Simulation summary

compound; symmetry; system; method; remark; result
Al substituting for Si at the coincidence interface of tetragonal MoSi2(110) with N-terminated TiN(111); -; one solute atom per 0.71 nm², matched at 4:9 surface cells, rotated by 0.1°, TiN strained by 0.9% and 0.6%; r2SCAN meta-GGA; "this method missed its lab check; an idealized interface, with no sites tried inside the TiN; the fracture surfaces are metastable"; "solute-induced change in the work of separation per solute atom in the Rice-Wang model, solute on the MoSi2 side after fracture (negative = embrittling) 0.25 eV; change in work of separation per unit area, solute on the MoSi2 fracture surface 0.06 J m⁻²"
a-In–Ga–Zn–O with cation ratio In:Ga:Zn = 3:1:1; -; "Zn atom (bonded to 4 O; to 5 O without the defect; 2.57 Å from the defect) at an O vacancy with one H 3.6 Å away (charge -1; as H on metal; the missing O was bonded to 2 In and 1 Zn; the metals nearest to the vacant site are In at 1.6 Å, In at 2.1 Å, In at 2.2 Å, Zn at 2.6 Å and Zn at 3.1 Å)"; LAK on r2SCAN geometries; "such values missed their lab check; a learned potential made the glass; it may ionize in a larger cell; metals trap two of the electrons, and in HSE06 such forms are almost never as stable as charge +1; the sign means little, as η is near 1"; ⁶⁷Zn quadrupole coupling constant (C_Q) -23.6 MHz
atomic Cl adsorbed on Si-terminated CoSi2(111) precovered with 3.4 (EtCp) per nm²; -; A = 1.49 nm²; r2SCAN+rVV10//rev-vdW-DF2; "the same calculation in rev-vdW-DF2 missed its lab check on clean surfaces; the layer rearranges into a lower form than its reference"; ΔE_ads (negative for stable adsorption) -3.00 eV
(2×1)-reconstructed Si(100) surface with each dimer atom capped by a single H; -; "band of the symmetric B-Cl stretch of Cl bonded to B (mixed with the Si-B stretch of B bonded to two Cl and Si; the higher in wavenumber of 2 such; one mode per cell) at the reacting site after the step Si-H* + BCl3 → Si-BCl2* + HCl, simulation cell of 1.2 nm²"; DFT (PBEsol); "not checked against measurements; the product may have lower forms"; out-of-plane IR intensity per cell 54 km/mol
a-In–Ga–Zn–O with cation ratio In:Ga:Zn = 1:4:1; -; "O atom (of a hydroxyl; neighbours Ga at 1.93 Å (which has 4 O), In at 2.21 Å (5 O); H at 0.974 Å; 0.97 Å from the defect) at interstitial H (charge +1; as a hydroxyl; nearest metals Ga at 2.4 Å, Ga at 2.6 Å, In at 2.6 Å, Zn at 2.8 Å and In at 3.3 Å), smeared by 1 eV, energy axis anchored to the peak position measured for ZnO"; LAK with a full core hole on r2SCAN geometries; "not checked against measurements; a learned potential made the glass; includes a lasting rearrangement of the glass"; O K-edge peak absorption cross section (single peak) 1.45 Mb
β-Si3N4(0001) with 6.0 OH and 6.0 NH per nm²; -; etch step (*N)2(*NH)SiF + HF(g) + NH3(g) → (*N)2SiF2···*NH2 + NH3(g) (HF adding across the Si-N back bond (to *NH), with NH3 as the proton's relay), 1.50 nm² cell; r2SCAN+rVV10; "not checked against measurements; a proton is already shared or passed in the adsorbed state; the surface is metastable, as it has a lower form"; joint adsorption energy of both molecules prior to reaction, with negative values for bound states -1.53 eV
α-cristobalite SiO2(101) with 4.9 single silanols per nm²; -; band of the antisymmetric deformation of CH3 bonded to N (8 modes per cell) at the reacting site after the step O-Mo(NMe2)3* → O-MoH(NMe2)2* + MeN=CH2 (earlier: Mo(NMe2)4 binds at O-H and loses NMe2 as HNMe2), 1.6 nm² cell; r2SCAN+rVV10; "such values missed their lab check in r2SCAN+rVV10; the product may have lower forms"; "intensity-weighted band center in the harmonic approximation 1467 cm⁻¹; harmonic band position after H → D exchange 1056 cm⁻¹"
N2* dissociation to 2 N* on NH/Ru(10-15) at a coverage of 8.9 NH/nm²; -; A = 1.35 nm²; optB88-vdW//rev-vdW-DF2; "the same calculation in rev-vdW-DF2 missed its lab check on clean surfaces' barriers; the layer rearranges into a higher form than its reference, and a lower one may exist; the barrier may be too high, as the path starts above the reactants' lowest state"; E_TS − E(separately adsorbed products) 0.93 eV
m-Hf0.5Zr0.5O2 (001) slab in vacuum (P21/c, 6 cation layers); -; Hf and Zr in alternate planes, 2×1 cell, bare, doped with 2 Gd for Hf and 1 O vacancy per 53 Å² cell, dopants in the outermost cation layer at the face with the lower vacuum level before doping; PBEsol on r2SCAN+rVV10 geometries; not checked against measurements; "solution energy E_sol referenced to C-type Gd2O3 and monoclinic HfO2 -0.299 eV per Gd; doping-induced change in the vacuum-level step (face with the higher undoped vacuum level minus face with the lower) 0.73 eV"
CH2CH2I coadsorbed with acac on Rh(111) (acac preadsorbed at 1.9 nm⁻²); -; 1.57 nm² cell, acac: acetylacetonate; RPBE//rev-vdW-DF2; "the same calculation in rev-vdW-DF2 missed its lab check on clean surfaces; an adsorbed state may be short-lived"; formation energy E_f with respect to gaseous CH4, HI and H2 2.55 eV
rhombohedral ordered PbZr0.5Ti0.5O3; No. 160; Nb_Pb center, substitutional site 3a, coordination number 9 with O ligands, mean bond length at the site 2.77 Å; HSE06 hybrid DFT; "a lower state may be missing; less sure for a partly filled d or f shell; a charge may not be stable; the host's gap is unsure"; "ε(2+/1+) − E_v 3.05 eV; E_c − ε(2+/1+) 0.87 eV; ε(1+/0) − E_v 3.15 eV; E_c − ε(1+/0) 0.76 eV"
ferroelectric LiNbO3; No. 161; Bi_Nb center; G0W0@r2SCAN + r2SCAN relaxation energies; "spin-orbit coupling matters here, and is left out; the host's gap is unsure; not converged with the cell's size; not checked against measurements"; ε(0/2-) − E_v 2.84 eV
m-ZrO2(-111)-supported Mo_4 cluster (bare support); -; most stable configuration found, no reaction with the surface; rev-vdW-DF2; "the same calculation in r2SCAN+rVV10 missed its lab check; rests on an intact structure that is metastable against reacting with the surface"; "per-atom dissociation energy of the supported cluster into isolated adatoms 2.40 eV; ΔE for detaching one adatom to infinite separation on the surface 3.37 eV"
In-Zn-O in the amorphous phase (In:Zn at. ratio 1:5); -; "Zn atom (neighbours O at 1.93, 2.02 and 2.02 Å; H at 1.67 Å; nearest metal Zn at 2.70 Å; 1.67 Å from the defect) at an O vacancy holding one H (charge 0; as H on metal; the missing O was bonded to 2 In and 1 Zn; nearest metals Zn at 2.0 Å, In at 2.1 Å, In at 2.6 Å, Zn at 2.8 Å and Zn at 3.0 Å)"; LAK on r2SCAN geometries; "a learned potential made the glass; it may ionize in a larger cell; this form is never the stable one in HSE06"; "local s spin magnetization inside the PAW sphere 0.021 electrons; p component of the local spin magnetization in the PAW sphere 0.023 electrons; local d spin magnetization in the PAW sphere 0.005 electrons"
cubic Mo3Si; No. 223; V_Si–N complex, 4 Mo adjacent to N, one Mo atom relocated from its regular position to one of the Si sites; r2SCAN meta-GGA; -; "net Bader charge of nitrogen -1.28 e; V_Bader(N) 9.8 Å3"
dangling bond on an N atom bonded to two Ga and one Al, near Si3N4/polar-Al0.25Ga0.75N interfaces; -; 0.8 Å into the Al0.25Ga0.75N from interface 2, the N face, (000-1), of Al0.25Ga0.75N against Si3N4, total charge 0, reaction: N-H + H′2 → N-H′ + HH′; r2SCAN meta-GGA; "one path at one site in one model; not checked against measurements"; energy difference between final and initial states, E_f − E_i 0.00 eV
V_O + H near the interface of amorphous HfO2 on single-layer WS2; -; a-HfO2 side of interface 1, d = 1.1 Å; TASK; "one site in one model; one charge is only metastable; the passivant doesn't stay bonded at the defect; the same calculation in HSE06 missed its lab check"; trap level E_t(+2/+1) measured from E_V of the WS2 monolayer -0.31 eV
R3m InGaZnO4 with W substituted for 4% of the Ga atoms (4.9×10²⁰ cm⁻³); -; Ga and Zn in separate layers, periodic neutral dopants, undoped r2SCAN lattice, site symmetry 3m, no SOC; LAK on r2SCAN geometries; "the same calculation in HSE06 missed its lab check; another form is close in energy, and other methods may prefer it"; "conductivity effective mass along c (pristine host, rigid-band model, same electron density) 0.361 m0; in-plane (⊥ c) electron optical mass for the rigid-band host at equal carrier concentration 0.358 m0"
surface reaction Si2H6* → SiH3SiH2* + H* over CoSi(100) (Co/Si termination) at an acac coverage of 2.6 per nm²; -; 1.56 nm² cell, acac: acetylacetonate; r2SCAN+rVV10//rev-vdW-DF2; "not checked against measurements; the surface itself rearranges; the layer rearranges into a higher form than its reference, and a lower one may exist; it may split as it lands; the slab's lower magnetic state isn't used"; surface reaction energy ΔE, each adsorbate in its own cell -0.61 eV
the reaction Si2H6* + F* → SiH3SiH2* + HF* on Si/Ti-terminated C54-TiSi2(131) (axes a < b < c); -; -; harmonic transition-state theory on optB88-vdW//rev-vdW-DF2; the same calculation in rev-vdW-DF2 missed its lab check on barriers; "log10 k_fwd (s⁻¹ per site, unit coverages) at 200 °C -10.3; log10 k_fwd (s⁻¹ per site, unit coverages) at 300 °C -6.3; log10 k_fwd (s⁻¹ per site, unit coverages) at 400 °C -3.5"
O diffusion along the Σ19 (116)[1-10] symmetric tilt grain boundary in bcc Mo; -; -; r2SCAN meta-GGA; "this method missed its lab check; the path in the bulk is nearly flat, and its top is unsure"; "activation energy difference relative to bulk diffusion, along the easiest direction 0.75 eV; ΔQ + E_seg for the direction of lowest activation energy, with ΔQ = Q_gb − Q_bulk -1.98 eV"
cubic BN; -; Va_B–S_N center, charge -1, spin 1/2, about C3v symmetry, nucleus: S with 3 B at 1.84 Å, part of the defect and with the most spin; DD-PBE0 on HSE06 geometries; -; "³³S nuclear quadrupole coupling constant -6.97 MHz; spin density integrated over the atom's Voronoi cell 0.322 electrons"
atomic Cl coadsorbed with a pre-existing CH3O adlayer (7.9 nm⁻²) on Si-terminated TaSi2(10-12); -; A = 1.53 nm²; rev-vdW-DF2; "this method missed its lab check on clean surfaces; the surface itself rearranges; the layer rearranges into a lower form than its reference; an adsorbed state may be short-lived; the layer has a lower arrangement that the search missed; the search may have missed a lower arrangement of the layer; may include a further rebuilding of the surface"; ΔE_ads (negative for stable adsorption) -3.25 eV
surface step CH3C(O)2CHC(CH)O* + O* → CH3C(O)2CHC(C)O* + OH* on the (100) face of iridium; -; -; RPBE//rev-vdW-DF2; -; barrier height from the separately adsorbed reactants 1.10 eV
manganese-doped 4H-SiC (P6_3mc) containing 1.3×10²¹ cm⁻³ of substitutional Mn_Si (2.78% of that sublattice); -; ordered neutral k-site dopants, 4 C neighbors, undoped-host lattice (r2SCAN), site sym. 3m, w/o SOC; LAK on r2SCAN geometries; "not checked against measurements; another form is close in energy, and other methods may prefer it; the conduction band edge is ill-defined"; "shift on doping of the fourth-lowest level into which the conduction band edge splits (minority spin) 0.238 eV; spectral weight of the fourth-lowest level into which the conduction band edge splits (minority spin) 23 %; shift on doping of the fifth-lowest level into which the conduction band edge splits (minority spin) 0.721 eV; spectral weight of the fifth-lowest level into which the conduction band edge splits (minority spin) 10 %"
tetragonal SrTiO3; No. 140; Os_Ti center, charge -1, spin 1/2, about C4h symmetry, nucleus: O with 2 Ti at 1.94 to 1.98 Å and 2 Sr at 2.67 to 2.70 Å, 4.26 Å from the atom with the most spin, mean of 4 alike; r2SCAN on HSE06 geometries; some of the distortion may be the host's own; "¹⁷O quadrupolar coupling constant C_Q -0.87 MHz; spin density integrated over the atom's Voronoi cell 0.004 electrons"
non-polar orthorhombic (Pbcn) Hf0.5Zr0.5O2 with Sr on 6.25% of the cation sites and Nb on 12.5% of the cation sites; -; stress-free, one quasi-random Hf13Zr13Nb4Sr2O64 cell; r2SCAN+rVV10; -; "effective coordination number (ECN) of Nb 5.4; average bond length of Nb 1.982 Å; effective coordination number (ECN) of Hf 5.9; average bond length of Hf 2.097 Å; effective coordination number (ECN) of Zr 5.7; average bond length of Zr 2.093 Å"
ordered Hf0.5Zr0.5O2; No. 7; Si_Hf–Al_Zr center, polar orthorhombic phase, Hf and Zr in alternate (001) planes, charge 0, spin 1/2, about C1 symmetry, nucleus: Hf with 7 O at 2.00 to 2.74 Å, 2.74 Å from the atom with the most spin; DD-PBE0 on HSE06 geometries; a lower, rearranged state exists; spin density integrated over the atom's Voronoi cell -0.002 electrons
Zr-site In in amorphous Ru50Zr50; -; averaged over the different sites; r2SCAN meta-GGA; "not checked against measurements; a learned potential made the glass; only 1 site gave a value"; substitutional defect formation energy (bulk In and bulk Zr reservoirs) 0.83 eV
rutile GeO2; P42/mnm; Y on Ge's site, charge +1, spin 1, about C2v symmetry; PBEsol on HSE06 geometries; not a gapped ground state in this method; "total net spin on germanium atoms -0.05 electrons; total net spin on oxygen atoms 2.06 electrons; total net spin on yttrium atoms -0.01 electrons"
cubic SiC; No. 216; Ta_Si at the C-core Lomer edge dislocation, Burgers vector 1/2⟨110⟩, line along ⟨110⟩, glide plane (001), core structure: 5/7 ring, one defect per 12.3 Å of line; HSE06 on r2SCAN geometries; "the same calculation in r2SCAN missed its lab check in Si; the crystal between the cell's cores is strongly sheared"; E_b to the dislocation (q = +1, E_b > 0 attractive) 1.36 eV
monoclinic InGaZnO4; No. 10; Va_Ga–W_In center, with an ordered cation distribution, In sublattice site surrounded by 6 O at 2.19 Å on average, net spin moment 0 μB when the charge is 0 and 1 μB when it is -1, in a metastable geometry when it is 0; HSE06 hybrid DFT; "the same atoms are lower as another defect; such barriers missed their lab check, and real ones can be far lower"; "classical activation energy for electron capture at charge 0, from the CC diagram 0.23 eV; height of the crossing point above the initial-state minimum in the configuration coordinate diagram, hole capture at q = -1 1.30 eV"